Computed values

DFT (r2SCAN) predicts that V substituting for Nb in YNbN2 (P63/mmc) (1 in 8) has a cell parameter a of 3.179 Å, a cell length c of 11.02 Å, a mean distance between the dopant and its 6 nearest neighbours of 2.232 Å and a relative variation of the volume per atom of -0.893 %. GAM gives a neutral Ge vacancy in a sheet of Ge6SnSe8 (30-atom cell, from the pure elements) (remark: doubtful: it includes the strain energy of another functional's geometry) a defect formation enthalpy ΔH_f of -0.2 eV. DFT (r2SCAN) gives Y5Sc3As7P (R3m, No. 160) a K_0 of 85 GPa. DFT-PBEsol gives Ta2NbMo3Co15Pt3 (P1, No. 1) a magnetic moment per atom of 0.2 μ_B/atom.